Within DFT (r2SCAN), Cd5Hg2Se2Te8Zn3 (space group No. 6) (remark: doubtful: it includes the strain energy of another functional's geometry) is found to have an enthalpy of mixing ΔH_mix from the R3m end members Cd4HgSeTe4 and Zn4HgSeTe4 of 12.05 meV atom⁻¹.